Within PET-OMat-S (machine-learned potential), monoclinic ordered Sn₀.₇₅Ge₀.₂₅O₂ [#12] (-0.8% uniaxial strain along [010]) is found to have an energy relative to the unstrained structure of 0.747 meV per atom and a uniaxial stress σ (positive in tension) of -2.489 GPa.
Within DFT-PBE, ZrGeSi4N8 [R3m] (+2% biaxial strain in the (11-20) plane, other dimensions held) is found to have an energy relative to the unstrained structure of 11.39 meV per atom and a mean in-plane stress (negative in compression) of 8.896 GPa.
triclinic ordered Hf₀.₅Ti₀.₅Br₂.₅Cl₁.₅ [#1] (-3% biaxial strain in the (001) plane) was studied in PBE+D3(BJ), where its energy relative to the unstrained structure equals 5.872 meV per atom and its mean in-plane stress (negative in compression) equals -1.050 GPa.
Within PET-MAD-S 1.6 (machine-learned potential), orthorhombic C4 Ru1 Sc3 [#71] (-3% biaxial strain in the (001) plane, other dimensions held) is found to have an energy relative to the unstrained structure of 28.02 meV per atom and a mean in-plane stress (negative in compression) of -14.09 GPa.
orthorhombic O5 Ti1 W1 [#31] (-0.5% biaxial strain in the (010) plane) was studied in DFT-PBEsol, where its energy relative to the unstrained structure equals 0.919 meV per atom and its mean in-plane stress (negative in compression) equals -1.981 GPa.
CaZn2Cu3 [Cmmm] (+3% uniaxial strain along [100]) was studied in SevenNet-0 (machine-learned potential), where its energy relative to the unstrained structure equals 2.307 meV per atom and its uniaxial stress σ (positive in tension) equals 1.529 GPa.
Within MACE-MPA-0+D3(BJ) (machine-learned potential), ZnSnO3 [C2/m] (+3.6% uniaxial strain along [010], other dimensions held) is found to have an energy relative to the unstrained structure of 12.67 meV per atom and a uniaxial stress σ (positive in tension) of 8.778 GPa.
Within DFT-PBE, tetragonal ordered AlP₀.₅As₀.₂₅Sb₀.₂₅ [#111] (-3.6% uniaxial strain along [110], other dimensions held) is found to have an energy relative to the unstrained structure of 13.17 meV per atom and a uniaxial stress σ (positive in tension) of -5.020 GPa.
Within rigid-ion Morse (force field), monoclinic O6 Sc2 Si1 Zn1 [#14] (+1.5% shear strain between [100] and [010]) is found to have an energy relative to the unstrained structure of 0.680 meV per atom and a tangential stress of 1.455 GPa.
Within PET-MAD-S 1.6 (machine-learned potential), wurtzite ZnSe [P63mc] (+1% biaxial strain in the (0001) plane) is found to have an energy relative to the unstrained structure of 1.713 meV per atom and a mean in-plane stress (negative in compression) of 1.194 GPa.
Within PET-OMAD-S (machine-learned potential), hexagonal Se1 Tl1 [#194] (+1% biaxial strain in the (0001) plane, other dimensions held) is found to have an energy relative to the unstrained structure of 1.580 meV per atom and a mean in-plane stress (negative in compression) of 0.730 GPa.
Within PET-OMat-S (machine-learned potential), CdMnSe2 [Cm] (+1.6% biaxial strain in the (010) plane) is found to have an energy relative to the unstrained structure of 2.797 meV per atom and a mean in-plane stress (negative in compression) of 1.024 GPa.
Within MACE-MPA-0 (machine-learned potential), GaAl2As3 [I-4m2] (+2% biaxial strain in the (001) plane) is found to have an energy relative to the unstrained structure of 5.246 meV per atom and a mean in-plane stress (negative in compression) of 1.737 GPa.
Within SevenNet-l3i5 (machine-learned potential), K2LiOs2O6 [R-3] (-1.6% uniaxial strain along [0001]) is found to have an energy relative to the unstrained structure of 1.165 meV per atom and a uniaxial stress σ (positive in tension) of -1.655 GPa.
tetragonal O4 Ti1 V1 [#113] (-3% uniaxial strain along [110]) was studied in SevenNet-l3i5 (machine-learned potential), where its energy relative to the unstrained structure equals 10.60 meV per atom and its uniaxial stress σ (positive in tension) equals -11.22 GPa.
Within DFT-r2SCAN, SiO2 [P6422] (-1.6% biaxial strain in the (0001) plane) is found to have an energy relative to the unstrained structure of 3.339 meV per atom and a mean in-plane stress (negative in compression) of -2.441 GPa.